Simulation summary

| Compound | Space group | Case | Theory | Remark | Result |
|---|---|---|---|---|---|
| wurtzite GaN | P63mc | Rh_Ga center, charge +1, spin 1/2, about C1 symmetry, nucleus: Ga with 4 N at 1.93 to 1.99 Å, 3.24 Å from the atom with the most spin | r²SCAN on HSE06 geometries | - | nuclear quadrupole coupling constant (NQCC) of gallium-69 13.5 MHz; atomic spin population (Voronoi partitioning) 0.005 electrons |
| beta-Ga2O3 | C2/m | nearest-neighbor Be_Ga–Al_Ga pair, charge +1, spin 1, on the Ga site with 4 O at a mean 1.84 Å and the Ga site with 6 O at a mean 2.00 Å, about C1 symmetry, nucleus: Ga with 4 O at 1.81 to 1.93 Å, 3.37 Å from the atom with the most spin | PBEsol on HSE06 geometries | the sign means little, as η is near 1 | nuclear quadrupole coupling constant (NQCC) of gallium-69 26.0 MHz |